Calculated properties

Formula & Space group & System & Functional & Theoretical E_LUMO − E_HOMO [eV] \\
\hline
ordered In0.75Ga0.25P0.5As0.5 & P1 & point defect Pb_In (site 2 of 3), 1 in 12 & DFT (LDA) & 0.000 \\
ordered Si0.5Ge0.5 & Imm2 & point defect P_Ge (next to 3 Ge and 1 Si), under -1% of biaxial strain in the (001) plane ({10-10} on the underlying hexagonal axes), 1 in 16 & DFT-PBE & 0.000 \\